At the r2SCAN+rVV10 level, Bi2MnNa3Se6 (P-1) shows a density-of-states mass of conduction electrons of 1.2 m₀, a conduction band effective density of states Nc at room temperature of 3.3e+19 cm⁻³, an energy offset of the next same-spin conduction band of 1.88 eV, an E_CBM(opposite spin) − E_CBM of 1.62 eV, an effective mass (holes) of 0.96 m₀ and a hole DOS mass mdh of 1.2 m₀.

According to r2SCAN+rVV10 shifted to the HSE06 gap, BaAl2Te4 (P4/nbm) has a long-wavelength limit of the optical refractive index n∞ of 2.54, a high-frequency dielectric constant ε∞ of 6.45, a n at 589 nm of 2.74, a long-wavelength birefringence of 0.160, a birefringence Δn at 589 nm of 0.207 and a threshold energy for direct absorption of 1 per micrometer of 3.20 eV.